Formula  Symmetry  Case  Functional  Remark  Result
amorphous InGaZnO4 (cooled at 270 K/ps)  -  O atom (bonded to 1 Ga and 2 Zn; to 1 Ga and 3 Zn without the defect; 3.06 Å from the defect) at interstitial H (charge -1; as H on metal; nearest metals Zn at 1.6 Å, In at 2.1 Å, Ga at 2.3 Å, Ga at 2.9 Å and Ga at 3.0 Å)  HSE06 on r2SCAN geometries  such values missed their lab check; a learned potential made the glass; usually not the lowest form at this charge  ¹⁷O C_Q 5.56 MHz
gas-phase dissociative ionization e⁻ + Cu(acac)(CNMe) → Cu(acac)⁺ + CNMe + 2 e⁻  -  CNMe: methyl isocyanide, acac: acetylacetonato  r2SCAN-D4//ωB97X-D3(BJ)  not checked against measurements; the double hybrid and the other functionals disagree  thermodynamic threshold energy at 0 K 9.46 eV
bare, unpassivated (0001) surface of the α polymorph of Al<sub>2</sub>O<sub>3</sub>  -  N atom (bonded to 2 H and N) of intact adsorbed N2H4, adsorbate coverage of 0.73 per nm²  r2SCAN+rVV10  -  bond distance R(N–H) 1.02 Å; r(N-N) 1.48 Å; vertical position with respect to the top non-H surface atom prior to adsorption 2.6 Å
amorphous In-Ga-Zn oxide (In:Ga:Zn = 2:3:1)  -  O atom (bonded to 2 In, 1 Ga and 1 Zn at 1.86 to 2.25 Å), defect-free, quenched sample 2  r2SCAN with semicore states  such values missed their lab check; a learned potential made the glass  ¹⁷O C_Q 3.18 MHz
Hf-doped β-Ga<sub>2</sub>O<sub>3</sub> (C2/m, 2.5% of Ga sites substituted, 9.5×10²⁰ cm⁻³)  -  neutral impurity under periodic boundary conditions, site surrounded by 6 O, cell held at the undoped r2SCAN lattice, without spin-orbit coupling  HSE06 on r2SCAN geometries  not checked against measurements  mean energy of the second-lowest Hf d level in the conduction band (above the valence band edge) 7.20 eV; bottom of the second-lowest Hf d level in the conduction band (above the valence band edge) 7.11 eV; top of the second-lowest Hf d level in the conduction band (above the valence band edge) 7.29 eV; filling of the second-lowest Hf d level in the conduction band 0.0 %; share on Hf of the second-lowest Hf d level in the conduction band 49 %
Si(110), with one H on each top Si atom  -  etch step (*Si)(*SiH)SiF2 + HF(g) + H2O(g) → (*SiH)SiF3 + *SiH + H2O(g) (HF breaking the Si-Si back bond, with H2O as the proton's relay; once the site has reacted with 1 HF), 1.25 nm² cell  r2SCAN+rVV10  its k-points omit Γ, so the gap may be too wide  calculated energy gap E<sub>g</sub> of the thin slab with its surface states prior to the reaction 2.05 eV; calculated HOMO–LUMO gap of the thin slab after the step (including surface states, any gaseous product removed) 2.12 eV
Mo(110), with half a layer of O in threefold hollows (2×1)  -  surface Mo atom (bonded to O and 10 Mo, and to 2 C of the adsorbate; 0.9 Å below the adsorbate-free surface's top heavy atom) beside intact adsorbed CoCp(CO)2, coverage 0.89 per nm²  PBEsol ΔSCF on r2SCAN+rVV10 geometries  its lab check passed, but had no case like this  Mo 3d5/2 core-electron binding energy (CEBE) from E<sub>F</sub> on a scale anchored to one measured line 228.29 eV; Mo 3d5/2 relative binding energy (substrate line set to zero) 0.39 eV
clean W(110)  -  ordered monolayer of the phosphonic acid C12H27O3P (R-PO(OH)2 → RPO3H* + ½ H2, R = dodecyl), coverage 4.72 molecules nm⁻², 1 per surface cell  rev-vdW-DF2  this kind of calculation missed its lab check  adlayer thickness from the outermost atom of the uncoated surface to that of the adsorbates, disregarding hydrogen 15.9 Å
fluorinated wurtzite ZnO(10-10), with 11.9 F per nm²  -  surface F atom (bonded to Hf of the adsorbate; level with the adsorbate-free surface's top heavy atom) beside reacted HfCl4 (split into Cl3Hf (on F, O and Zn) and Cl (on Zn)), adsorbate coverage of 0.75 per nm²  HSE06 ΔSCF on r2SCAN+rVV10 geometries  its lab check passed, but had no case like this; the surface is metastable, as it has a lower form; other products may be lower  F 1s core-electron binding energy (CEBE) from the adsorbate-free substrate's vacuum level on a scale anchored to one measured line 691.72 eV
Pt  Fm-3m, No. 225  (111) ESF  r²SCAN  not checked against measurements  planar fault energy 338 mJ/m²; unrelaxed fault energy 355 mJ/m²
amorphous multicomponent oxide with In, Ga and Zn cations in a mole ratio of 5:1:6  -  In atom (bonded to 6 O; 3.77 Å from the defect) at interstitial H (charge -1; as H on metal; nearest metals Zn at 1.7 Å, Zn at 1.8 Å, In at 2.6 Å, In at 2.9 Å and Ga at 3.0 Å)  HSE06 on r2SCAN geometries  such values missed their lab check, which had only other elements; a learned potential made the glass; usually not the lowest form at this charge  ¹¹⁵In quadrupole coupling C_Q (eQV_zz/h) -430 MHz
α-quartz SiO2  P3221  vacancy of Si, net spin 0 μB at charge 0 and 1 μB at charge -1, in a metastable form at charge 0  HISS  may be a broken-symmetry spin state; one charge is never the lowest (negative U); one vibration describes it poorly; the carrier changes its orbital on the way; such barriers missed their lab check, and real ones can be far lower  hole capture barrier from Marcus theory (initial charge state -1) 0.54 eV
bare Ru(0001) versus amorphous SiO2 with 4.1 OH per nm²  -  initial uptake of (benzene)(1,3-cyclohexadiene)ruthenium with no inhibitor, precursor at 10 Pa  transition-state theory on r2SCAN+rVV10 (no better than guessing on published processes)  this method missed its lab check on sticking probabilities; first steps on ideal surfaces, not a film's selectivity; one patch of a glass that a learned potential made; the limits are for a further step that takes 1 s or no time; the slab has a lower form; this approach missed its lab check on selectivity; uptake on Ru(0001) may be too high; uptake on SiO2 may be too low  lower bound on the uptake rate on Ru(0001) relative to that on SiO<sub>2</sub> at 150 °C, as log10 1.6; lower bound on the uptake rate on Ru(0001) relative to that on SiO<sub>2</sub> at 250 °C, as log10 2.3; lower bound on the uptake rate on Ru(0001) relative to that on SiO<sub>2</sub> at 350 °C, as log10 2.8; log10(uptake rate on Ru(0001) / uptake rate on SiO<sub>2</sub>) at 150 °C, upper limit 4.2; log10(uptake rate on Ru(0001) / uptake rate on SiO<sub>2</sub>) at 250 °C, upper limit 7.1; log10(uptake rate on Ru(0001) / uptake rate on SiO<sub>2</sub>) at 350 °C, upper limit 9.0
clean Co(0001)  -  reaction Ru(EtCp)2 → C14H17Ru* + H* (by C-H scission; Ru(EtCp)2 = bis(ethylcyclopentadienyl)ruthenium) at a full inhibitor layer of 3-hexyne (bound by hexyne → C6H9* + ½ H2; 3.4 per nm²), 1.47 nm² surface unit cell  r2SCAN+rVV10  not checked against measurements  reaction energy before product desorption, relative to the separated reactants 1.21 eV
Ru(0001) surface covered by a quarter monolayer of oxygen on hcp sites in a (2×2) pattern  -  reaction MoO2Cl2 → MoO2Cl* + Cl*, 1.01 nm² surface unit cell  r2SCAN+rVV10  not checked against measurements  E(adsorbed products) − E(separated reactants), with the surface annealed -3.06 eV
N(CH<sub>3</sub>)<sub>2</sub> adsorbate on the silicon-terminated (111) face of C54-structured TiSi<sub>2</sub> already covered by 8.8 additional silicon atoms per square nanometer  -  1.82 nm² surface supercell  RPBE//rev-vdW-DF2  the same calculation in rev-vdW-DF2 missed its lab check on clean surfaces; the surface itself rearranges; the search may have missed a lower arrangement of the layer; the clean surface's cell may differ in width  E<sub>ads</sub> − E<sub>ads</sub>(clean surface), positive if weaker 0.17 eV
CH<sub>3</sub>-covered Al-terminated Al<sub>3</sub>Ti(110)  -  1.4 nm² surface supercell  RPBE//rev-vdW-DF2  not checked against measurements  E<sub>ads</sub> per adsorbate at 0.7 nm⁻² (average, negative = bound) -1.61 eV; E<sub>ads</sub> per adsorbate at 4.3 nm⁻² (average, negative = bound) -1.64 eV; E<sub>ads</sub> per adsorbate at 5.7 nm⁻² (average, negative = bound) -1.53 eV
wurtzite AlN  P6<sub>3</sub>mc, No. 186  V<sub>N</sub>-mediated P<sub>N</sub> diffusion, path: the lowest for long-range travel within one plane, charge +1  HSE06  not checked against measurements  activation barrier for hopping 5.05 eV
monoclinic HfO<sub>2</sub>  P2<sub>1</sub>/c, No. 14  Fe interstitial migration, path: the lowest for long-range travel within one plane, charge 0  r²SCAN  the supercell may bias an open shell's anisotropy; not checked against measurements  lowest principal value of the migration dipole tensor, P<sub>saddle</sub> − ⟨P<sub>ground</sub>⟩ with the ground state averaged over its orientations (positive when it dilates the lattice) -2.3 eV; intermediate principal component of the activation elastic dipole, saddle point minus orientation-averaged ground state (positive if it expands the crystal) 16.8 eV; largest principal value of the saddle-point elastic dipole tensor relative to the orientationally averaged ground-state dipole tensor (positive for lattice expansion) 19.2 eV
polar orthorhombic (Pca21) HfO2 with La on 3.12% of the cation sites, Al on 3.12% of the cation sites and compensating vacancies on 1.56% of the O sites  -  stress-free, one quasi-random Hf30LaAlO63 cell  PBEsol  not checked against measurements  cell parameter a 5.228 Å; b-axis length 5.008 Å; c lattice parameter 5.061 Å
4H-SiC(000-1) with all other sites capped by H  -  reaction CH3* → CH2* + H* (decomposition of an adsorbed fragment; the group's H moves to a surface C atom that is two bonds from its site) at two neighbouring top atoms (C-CH3 and bare C), surface cell area 0.98 nm²  r2SCAN+rVV10  -  transition-state interatomic distance of the H–C bond made in the reaction 1.46 Å; R(C-H) in the transition-state geometry, bond broken 1.47 Å; minimum possible magnitude of the imaginary frequency at the saddle point 1905 cm⁻¹
gas-phase reaction SiF3CH3 → CH3F + SiF2  -  -  optB88-vdW//PBE0-D3(BJ)  the same calculation in ωB97M-V missed its lab check on main-group barriers  ΔH‡_298 (single step) 450.5 kJ mol⁻¹
amorphous multicomponent oxide with In, Ga and Zn cations in a mole ratio of 1:3:2  -  O atom (bonded to 3 Ga and 1 Zn; 3.16 Å from the defect) at an O vacancy (charge +2; the missing O was bonded to 3 Ga; nearest metals Ga at 1.9 Å, Ga at 1.9 Å, Ga at 2.4 Å, Zn at 2.7 Å and Zn at 3.1 Å)  r²SCAN  not checked against measurements; a learned potential made the glass; without the cell's charged background, about 0.2 eV higher per unit of positive charge; with the core hole its sign may differ  ΔE<sub>B</sub>(O 1s, initial state) with respect to the pristine-film O average 0.43 eV; defect-induced initial-state shift in the O 1s binding energy of the same atom 0.25 eV
a-Si:H (10% H, H<sub>12</sub>Si<sub>108</sub> cell)  -  reaction Si-H + H2 → Si-H + H2 of one molecule with one Si-H bond, for a typical Si–H bond of 1.5 Å, d(Si–H) = 1.50 Å and d(Si–Si) = 2.38, 2.39, 2.41 Å at the attacked Si, departing H coordinated to 1 Si  rev-vdW-DF2 on r2SCAN+rVV10 geometries  not checked against measurements; a learned potential made the glass; some cells of the glass have a lower form  energy of the molecular precursor state relative to the gas-phase molecule plus the empty glass 0.16 eV
the aqueous cleavage of the Si-O bond of Si(OH)3-OSO2OH (a cluster model of SiO2 in sulfuric acid) by water  -  3 further explicit waters, in pure water, an alternative to the lowest path found, associative path  r2SCAN-D4/SMD//B3LYP-D4  this method missed its lab check  free energy of activation ΔG<sub>act</sub> (25 °C, max. rise from reactants or any prior minimum) 45.0 kJ mol⁻¹
thermal ALD of Ir on Ir(211) from Ir(CH2CHCH2)3, then H2O  -  doses: 10 Pa for 2 s then 100 Pa for 10 s, with 5 s purges  a mean-field microkinetic model on optB88-vdW//rev-vdW-DF2 (worse than guessing on published processes)  this model missed its lab check; every site acts as a step edge in the model; the precursor already loosens a ligand as it lands; the model has no sink for the precursor's carbon, so any that stays limits growth; self-limited growth, with solid C favoured; growth that counts as self-limited may still rise with the dose  net growth per cycle (GPC) of Ir at 100 °C 12 atoms/nm²
Au  Fm-3m  free-standing 1.32 nm diameter [100] nanowire, 32 atoms per repeat  RPBE on rescaled r2SCAN geometries  not checked against measurements  per-atom excess energy E<sub>exc</sub> vs. bulk (0 K) 0.246 eV per atom; energy relative to bulk, normalised to the nominal surface area (T = 0 K) 0.71 J m⁻²
H-adsorbed Cu(100) (θ = 23.7 H/nm², initially adsorbate-free surface)  -  surface unit cell of 1.01 nm²  RPBE//r2SCAN+rVV10  a rebuilt layer, which a real surface needn't reach; r2SCAN+rVV10 missed its lab check on level shifts  electron work function 4.76 eV; shift in work function (ΔΦ) caused by the surface modification 0.42 eV
reaction Al(acac)(CH3)* → Al(acac)* + CH3* on Al/Ni-terminated NiAl(110)  -  acac: acetylacetonate  r2SCAN+rVV10//rev-vdW-DF2  the same calculation in rev-vdW-DF2 missed its lab check  E<sub>TS</sub> − E<sub>IS</sub>, with the adsorbed reactant as initial state 0.87 eV
c-In<sub>2</sub>O<sub>3</sub>  -  Cl-for-O substitution, N<sub>defect</sub> = 1e20 cm^-3, charge state +1, free-carrier scattering omitted  HSE06 (partly with r2SCAN force constants) + T-matrix and Boltzmann transport  the same calculation in r2SCAN missed its lab check on dopants that give free carriers  lattice thermal conductivity at 300 K with defect scattering from the mass difference only 12.7 W m⁻¹ K⁻¹
amorphous In-Ga-Zn oxide (In:Ga:Zn = 1:2:1)  -  Zn atom (bonded to 4 O; to 5 O without the defect; 2.58 Å from the defect) at an O vacancy holding one H (charge -1; as H on metal; the missing O was bonded to 1 In, 2 Ga and 1 Zn; nearest metals Ga at 1.6 Å, In at 1.8 Å, Ga at 2.1 Å, Zn at 2.6 Å and Zn at 3.6 Å)  r²SCAN  not checked against measurements; a learned potential made the glass; metals trap two of the electrons, and in HSE06 such forms are almost never as stable as charge +1; without the cell's charged background, about 0.2 eV higher per unit of positive charge; with the core hole its sign may differ  ΔE<sub>B</sub>(Zn 1s, initial state) with respect to the pristine-film Zn average 0.12 eV; defect-induced initial-state shift in the Zn 1s binding energy of the same atom 0.26 eV
C<sub>2</sub>H<sub>5</sub>* → CH<sub>3</sub>* + CH<sub>2</sub>* on Si-terminated NbSi<sub>2</sub>(10-12)  -  -  optB88-vdW//rev-vdW-DF2  the same calculation in rev-vdW-DF2 missed its lab check; the surface itself rearranges  E<sub>TS</sub> − E<sub>IS</sub>, with the adsorbed reactant as initial state 1.87 eV